formula	space group	case	theory	remark	result
Zr atom inserted into amorphous Ta4N	-	starting positions at the largest voids, after relaxation, mean over sites	PBEsol on r2SCAN geometries	the same calculation in r2SCAN missed its lab check; a learned potential made the glass; single hops understate the barrier to diffusion	barrier of the easiest single hop 2.35 eV; solution energy at the easiest hop's saddle (against bulk Zr) 2.56 eV
the fifth intermediate in the aqueous cleavage of the Si-N bond of Si(NH2)3-NH2 (a cluster model of silicon nitride) by H3PO4	-	4 further explicit waters, etchant at 1 mol/L, associative path; at this point: adduct	B3LYP-D4/C-PCM	-	Si-N distance (bond to the leaving group) 1.939 Å
Mg3CdTe4	P-43m	point defect Pd_i, ordered alloy	r2SCAN+rVV10 with HSE06 band edges	a lower state may be missing; spin-orbit coupling matters here, and is left out; less sure for a partly filled d or f shell; the host's gap may be too narrow	transition level above valence band (+1/0) 0.57 eV; transition level below conduction band (+1/0) 2.18 eV
3-atom Pd cluster on the bare, p(2×2)-reconstructed Si(100) surface with buckled dimers	-	most stable isomer lying flat on the surface	r2SCAN+rVV10	the flat form isn't level	shortest Pd-Pd distance within the cluster 2.71 Å; shortest distance to a surface Si atom 2.34 Å; net Bader charge on the cluster -1.33 e; net Hirshfeld spin moment on the cluster 0.0 μB; adhesion energy against the free cluster frozen in this shape (positive if bound) 10.08 eV
hexagonal GeO2	-	point defect S_i, at the lowest point of the migration energy curve	PBEsol	a rival form or path lies close; not checked against measurements	lowest principal value of the elastic dipole (positive if it expands the crystal) (charge 0) 1.9 eV; middle principal value of the elastic dipole (positive if it expands the crystal) (charge 0) 4.8 eV; highest principal value of the elastic dipole (positive if it expands the crystal) (charge 0) 8.6 eV
amorphous Al2O3 with 7.2 OH per nm²	-	F atom (in a molecule with no bond to the surface; bonded to C; F-C 1.31 Å; one of 4 alike) of intact adsorbed hexafluorobutadiene, coverage 0.90 per nm²	r2SCAN+rVV10	one small patch, and a learned potential made the glass; the surface is metastable, as it has a lower form	height above the adsorbate-free surface's top heavy atom -1.1 Å
gaseous CoCp(SMe2)	-	name: (cyclopentadienyl)(dimethyl sulfide)cobalt	binary-encounter-Bethe (BEB) theory on Hartree-Fock orbitals with an ωB97M-V threshold	not checked against measurements	total electron-impact ionization cross section at 50 eV 22.0 Å²; total electron-impact ionization cross section at 70 eV 23.6 Å²; total electron-impact ionization cross section at 100 eV 23.3 Å²; total electron-impact ionization cross section at 200 eV 19.1 Å²; total electron-impact ionization cross section at 500 eV 11.6 Å²; total electron-impact ionization cross section at 1000 eV 7.18 Å²
Y on Hf's site near the interface of monoclinic HfO2(001) on amorphous SiO2	-	depth 0.9 Å into m-HfO2 measured from interface 2, 7 O neighbours	HSE06	one site in one model; a metastable level; involves a charge at which the stack's own anions bond to each other; this method missed its lab check	transition level above valence band of monoclinic HfO2 (+1/0) 1.54 eV; transition level below conduction band of monoclinic HfO2 (+1/0) 4.14 eV; transition level above valence band of amorphous SiO2 (+1/0) 2.15 eV; transition level below conduction band of amorphous SiO2 (+1/0) 5.32 eV
Rh_W in W(110) (site depth 4.4 Å)	-	-	rev-vdW-DF2	-	height of Rh above the clean surface's top atoms -4.43 Å; displacement of Rh from the lattice site 0.01 Å; distance from Rh to the nearest W 2.76 Å; Bader charge of Rh -0.77 e; largest displacement of a host atom 0.05 Å
sphalerite ZnTe	-	point defect Ge_Zn, overall spin moment 0 μB when the defect charge is +2, 1 μB when it is +1	HISS	-	mass-weighted displacement ΔQ between the charge states (+2/+1) 3.38 amu^½ Å; largest displacement of an atom between the charge states (+2/+1) 0.13 Å
B1 MgO	-	point defect Cu_Mg, electrically neutral, paramagnetic with 1 unpaired e⁻	r2SCAN + T-matrix and Boltzmann transport	this method missed its lab check; leaves out scattering by the defect's spin or reorientation	threshold defect concentration (lowering the lattice thermal conductivity at 300 K by 10%) 3.6e+19 cm⁻³; threshold defect concentration (lowering the lattice thermal conductivity at 300 K by 50%) 6.2e+20 cm⁻³
monoclinic HfO2	-	nearest-neighbor V_O–Si_Hf pair, O site in a shell of 3 Hf, mean radius 2.08 Å, charge states -2 and -3 with net moments of 0 μB and 1 μB respectively, the -2 state being metastable	HSE06	it has rearranged away from the named sites; one charge is never the lowest (negative U); the host also self-traps holes; such values missed their lab check	emission width at 0 K (hole capture at charge -3) 0.42 eV
InGaZnO4	P2/m	nearest-neighbor V_In–Mg_Zn pair, ordered cation arrangement, at the In site with 6 O nearest neighbours, mean distance 2.19 Å, net magnetization 2 μB in charge state -1 and 1 μB in charge state -2	r2SCAN + one-dimensional multiphonon theory with HSE06 coupling	the same atoms are lower as another defect; from an extrapolated curve; such values missed their lab check badly, and real capture can be far faster	direct multiphonon capture cross-section at 300 K (electron capture at charge -1) 1.1e-20 cm²
As at the Ga site near the interface of pseudomorphic In0.5Ga0.5As on an InP(001) substrate	-	distance from interface 1 into In0.5Ga0.5As = 2.3 Å, 4 bonds to As	HISS	one site in one model; the same calculation in HSE06 missed its lab check	effective correlation energy U (charge +1) 0.33 eV
SiO2/4H-SiC (polar faces)	-	C atom (bonded to 1 H at 1.09 Å and 3 Si at 1.86 to 1.87 Å; bonded to the added H; 3.9 Å into the 4H-SiC from the interface at the Si face (0001) of 4H-SiC) at a Si vacancy with added 2 H (charge 0; 3.0 Å into the 4H-SiC from the interface at the Si face (0001) of 4H-SiC) in a stack	HSE06 ΔSCF	atoms' shifts narrowly missed their lab check; one small model of the interface	core-level C 1s binding-energy shift (relative to the mean line inside the 4H-SiC without the defect) -0.03 eV
N vacancy with added O near the Al2SiO5/GaN(0001) interface	-	1.5 Å deep in GaN, interface 1, Ga-face (0001) GaN/Al2SiO5	TASK	one site in one model; one charge is only metastable; the same calculation in HSE06 missed its lab check	transition level above valence band of GaN (+1/0) 3.39 eV; transition level above valence band of GaN (+1/-1) 3.27 eV; transition level above valence band of GaN (0/-1) 3.14 eV